Mo at the (10-13)[1-210] symmetric tilt grain boundary in hcp Ru, substituting for Ru 2.6 Å from the boundary plane, one solute atom per 0.67 nm²; r²SCAN (remark: this method missed its lab check); E_seg relative to a substitutional site in bulk Ru (negative if bound) -0.01 eV